DFT results

ordered In0.375Ga0.625As (Fmm2), arsenic-site antimony (next to 4 Ga), 1 in every 16 substituted by HSE06 (remark: doubtful: it includes the strain energy of another functional's geometry) → substitutional energy 0.5 eV
ZnIr2Hf (Fm-3m), neutral vacant iridium site, cell size N_atoms = 32 by HSE06 → mean density of states in a window of roughly ±0.4 eV centred on E_F 0.190 states/eV per atom
NbTiCAs (P-6m2), (11-20) face, 6.5 Å slab by PBEsol → nearest-neighbor distance averaged over all atoms 2.203 angstrom, separation of the film's two opposite outermost atomic planes 5.421 angstrom, shortest interatomic distance d_min 2.072 angstrom
VHf2S4Se2 (P-3m1), neutral antisite hafnium on the vanadium sublattice, 36-atom supercell, elemental reference states by r2SCAN+D3(BJ) → E_f -2.2 eV
AlGa3In2As6 (P-4m2), gallium-site cadmium (site 2 of 2), 1 in every 6 substituted by r2SCAN → substitutional energy 1.1 eV
Rh2PtIn (I4/mmm), (100) surface, 4.0 Å film by MS-B86bl → calculated E_gap 0.0 eV
Sn6Ir4Zr (I-42m) by PET-OMAD-S (machine-learned potential) → formation energy from the elements -0.3 eV/atom
NaN3 (C2/m) by PBEsol → average volume per atom 14 A^3/atom
Sr2TeH2 (I4/mmm) by PET-OMAD-S+D3(BJ) (machine-learned potential) (remark: without LO-TO splitting) → highest Γ-point phonon frequency 935 cm^-1
SrLaAgSe3 (P21/m), (100) surface, 15.3 Å film by mBEEF → IP 5.6 eV
ZnCoRh2Sc4 (R-3m) by HISS → mean density of states in a window of roughly ±0.4 eV centred on E_F 0.384 states/eV per atom
SnS2 (R-3m), free-standing 2D crystal, 3 monolayers by r2SCAN+rVV10 → calculated min. direct gap 2.050 eV; vs measured: bulk SnS2 (CdI2 type (C6), P-3m1): smallest direct gap = 2.88 eV (direct transition, optical absorption)
Al3MnY3Ge2 (P-62m), neutral antisite yttrium on the aluminum sublattice, 27-atom supercell, elemental reference states by r2SCAN (remark: not the ground state) → E_f 1.3 eV
Cu2Sr3Ge3 (Cmcm) by PET-OMat-S (machine-learned potential) → wavenumber of the lowest-lying optical phonon at the Brillouin zone centre (negative if imaginary) 44.56 cm^-1
W2VGe3Si3 (I4mm), (110) face, 9.1 Å slab by WC → calculated E_gap 0.0 eV
ZnIr2Cr (P4/mmm), (110) face, 7.7 Å slab by PBEsol → surface energy γ 2.8 J/m2
Ga5InP3As3 (Pmm2), neutral vacant phosphorus site (next to 3 Ga and 1 In), 24-atom supercell, elemental reference states by HSE06 (remark: doubtful: it includes the strain energy of another functional's geometry) → E_f 3.2 eV
TlLi3 (Fm-3m), thallium-site tin, 1 in every 8 substituted by PET-MAD-S 1.6 (machine-learned potential) → substitutional energy -0.7 eV
Hf2CoSn (P21/m), (100) surface, 5.4 Å film by r2SCAN → surface energy γ 1.4 J/m2
Ba2SrNBi (P2/m), bismuth-site sulfur, 1 in every 6 substituted by HSE06 → calculated largest gap near E_F 0.596 eV, calculated E_LUMO − E_HOMO 0.000 eV
β-Nb2C, niobium-site magnesium, 1 in every 18 substituted by HSE06 (remark: doubtful: it includes the strain energy of another functional's geometry) → substitutional energy 2.5 eV
MoTi2HfN4 (P2/m) by r2SCAN → mass density 8.667 g/cm^3, nearest-neighbor distance averaged over all atoms 2.147 angstrom, unit cell dimension a 5.299 angstrom, length of lattice vector b 3.066 angstrom, lattice parameter c 10.21 angstrom, lattice angle β of the conventional cell 100.0 degrees
Cr (Pm-3n), Zr substituting for Cr (12-fold site), 1 in 32 by r2SCAN+SOC → mean density of states in a window of roughly ±0.4 eV centred on E_F 0.808 states/eV per atom
Y4AuGaO (P21/m), neutral Au vacancy, 28-atom cell, from the pure elements by PET-OMAD-S (machine-learned potential) → E_f 2.4 eV